Q: What does DFT-LDA give for MnI₂ (manganese iodide) (space group No. 12) (+1.6% uniaxial strain along [010]) (remark: doubtful)?
A: The mean electron mass is 1.13 m_e.